Simulation summary

transition-state theory on r2SCAN+rVV10 run on clean Mo(110), reaction MoO2(acac)2 → MoO(acac)2* + O* (MoO2(acac)2 = bis(acetylacetonato)dioxomolybdenum) at a full inhibitor layer of acetic acid (bound by AcOH → C2H3O* + O* + ½ H2; 3.9 per nm²), 1.54 nm² periodic slab, gas held at 10 Pa (remark: not checked against measurements; other bonds change too; with estimated vibrations) finished: log10 of the reverse rate constant in s⁻¹ (250 °C) = 5.7
transition-state theory on r2SCAN+rVV10 run on clean W(110), reaction MoOCl4 → MoOCl3* + Cl* at a full inhibitor layer of 3-hexyne (bound by hexyne → C6H9* + ½ H2; 3.4 per nm²), 1.48 nm² periodic slab, gas held at 10 Pa (remark: not checked against measurements; a product has no bond to the surface, and might desorb; each molecule is taken to wait as the bound ion; its electronic state is in doubt; with estimated vibrations) finished: log10 of the reverse rate constant in s⁻¹ (400 °C) = 4.9
transition-state theory on HSE06-D3(BJ)//r2SCAN+rVV10 run on amorphous SiO2 with 4.1 OH per nm², reaction Ru(acac)2(CO)2 → Ru(acac)2(CO)* + CO (Ru(acac)2(CO)2 = bis(acetylacetonato)dicarbonylruthenium) at a full inhibitor layer of acetic acid (bound by AcOH + OH* → C2H3O2* + H2O; 3.4 per nm²), 1.45 nm² cell, gas at 10 Pa (remark: not checked against measurements; an unconfirmed saddle; one patch of a glass that a learned potential made; the slab has a lower form; with estimated vibrations) finished: log10 of the reverse rate constant in s⁻¹ (250 °C) = 13.0, log10 of the reaction probability per collision (250 °C) = -18.1
transition-state theory on rev-vdW-DF2//r2SCAN+rVV10 run on bare Ru(0001), reaction EtI → C2H4* + I* + H* (in which further bonds part too; EtI = iodoethane), 1.01 nm² cell, gas at 10 Pa (remark: this method missed its lab check on sticking probabilities; a lower path may exist; a structure isn't fully relaxed; its electronic state is in doubt; other bonds change too) finished: log10 of the reverse rate constant in s⁻¹ (250 °C) = -6.5
transition-state theory on optB88-vdW//r2SCAN+rVV10 run on OH-terminated amorphous Al₂O₃ (7.2 OH nm⁻²), reaction [C2H5O]* + Mo(NtBu)2(NMe2)2 → NMe2* + [C2H5O]Mo(NtBu)2(NMe2) (Mo(NtBu)2(NMe2)2 = bis(tert-butylimido)bis(dimethylamido)molybdenum) at a full inhibitor layer of ethanol (bound by EtOH + OH* → C2H5O* + H2O; 5.4 per nm²), less one molecule per cell,, 1.11 nm² periodic slab, gas held at 10 Pa (remark: not checked against measurements; from a constrained structure, not a true saddle; in the adsorbed product the ligand only bridges to the surface; one patch of a glass that a learned potential made; the constraint may raise the top; the slab has a lower form; with estimated vibrations) finished: log10 of the reverse rate constant in s⁻¹ (250 °C) = 8.1
transition-state theory on HSE06-D3(BJ)//r2SCAN+rVV10 run on amorphous Si₃N₄, surface groups: 4.3 NH₂/nm² + 4.3 NH/nm², reaction N-H* + Ru(EtCp)2 → N-Ru(EtCp)* + EtCpH (Ru(EtCp)2 = bis(ethylcyclopentadienyl)ruthenium) at a full inhibitor layer of HCOOH (bound by HCOOH + NH2* → CHO2* + NH3; 4.3 per nm²), less one molecule per cell,, 1.16 nm² periodic slab, gas held at 10 Pa (remark: not checked against measurements; an unconfirmed saddle; its edge-sharing tetrahedra may be unusually reactive; one patch of a glass that a learned potential made; the slab has a lower form; with estimated vibrations) finished: log10 of the reverse rate constant in s⁻¹ (250 °C) = 4.3, log10 of the reaction probability per collision (250 °C) = -24.2
transition-state theory on rev-vdW-DF2//r2SCAN+rVV10 run on amorphous Si2N2O with 1.7 NH2, 3.4 OH and 3.4 NH per nm², reaction O-H* + Hf(NMe2)4 → O-Hf(NMe2)3* + HNMe2 (with further changes of bonds; Hf(NMe2)4 = tetrakis(dimethylamido)hafnium), 1.18 nm² cell, gas at 10 Pa (remark: this method missed its lab check on sticking probabilities; its edge-sharing tetrahedra may be unusually reactive; one patch of a glass that a learned potential made; other bonds change too; the slab has a lower form; with estimated vibrations) finished: log10 of the reverse rate constant in s⁻¹ (250 °C) = 5.4
transition-state theory on r2SCAN+rVV10 run on clean TiN(100) surface, reaction MoCl5 → MoCl4* + Cl* at a full inhibitor layer of methanethiol (bound by MeSH → CH3S* + ½ H2; 6.2 per nm²), 1.78 nm² periodic slab, gas held at 10 Pa (remark: not checked against measurements; from a constrained structure, not a true saddle; other bonds change too; the rate leaves out the wait in a deeper state, so may be far too fast; the top may be a constrained point on the way into the layer; with estimated vibrations) finished: log10 of the reverse rate constant in s⁻¹ (400 °C) = 2.6
transition-state theory on HSE06-D3(BJ)//r2SCAN+rVV10 run on OH-terminated amorphous HfO₂ (6.7 OH nm⁻²), reaction O-H* + HfI4 → O-HfI3* + HI at a full inhibitor layer of bis(dimethylamino)dimethylsilane (bound by SiMe2(NMe2)2 + H* → SiC4H12N* + C2H7N; 1.7 per nm²), less one molecule per cell,, 1.19 nm² periodic slab, gas held at 10 Pa (remark: not checked against measurements; from a constrained structure, not a true saddle; one patch of a glass that a learned potential made; other bonds change too; the top may be a constrained point on the way into the layer; with estimated vibrations) finished: log10 of the reverse rate constant in s⁻¹ (250 °C) = 1.2
transition-state theory on rev-vdW-DF2//r2SCAN+rVV10 run on clean Cu(111), reaction HfCp2Cl2 → Hf(C5H5)2Cl* + Cl* (HfCp2Cl2 = dichlorobis(cyclopentadienyl)hafnium) at a full inhibitor layer of butanethiol (bound by BuSH → C4H9S* + ½ H2; 6.1 per nm²), less one molecule per cell,, 1.48 nm² periodic slab, gas held at 10 Pa (remark: not checked against measurements; a product has no bond to the surface, and might desorb; a surface atom is drawn up, over an unknown barrier; an unconfirmed saddle; its electronic state is in doubt; the inhibitors move aside, over an unknown barrier; with estimated vibrations) finished: log10 of the reverse rate constant in s⁻¹ (250 °C) = 4.4
transition-state theory on HSE06-D3(BJ)//r2SCAN+rVV10 run on a-MoO₃ surface (4.1 OH nm⁻²) representing the native oxide of molybdenum, reaction [C2H5O]* + MoCl5 → Cl* + [C2H5O]MoCl4 at a full inhibitor layer of ethanol (bound by EtOH + OH* → C2H5O* + H2O; 3.4 per nm²), 1.46 nm² periodic slab, gas held at 10 Pa (remark: not checked against measurements; from a constrained structure, not a true saddle; in the adsorbed product the ligand only bridges to the surface; one patch of a glass that a learned potential made; the products lie above the transition state; with estimated vibrations) finished: log10 of the reverse rate constant in s⁻¹ (400 °C) = 10.5